First-principles data

Compound	Symmetry	Case	Method	Result
Ge2ZrF8	C2/m	-	rev-vdW-DF2	average Ge nearest-neighbor distance 1.897 angstrom
SbS	P-3m1	Si substituting for Sb (site 2 of 3), 1 in 24	optB88-vdW	net magnetic moment of the simulation cell (spin only) 1.007 μ_B; highest spin moment of any atom 0.341 μ_B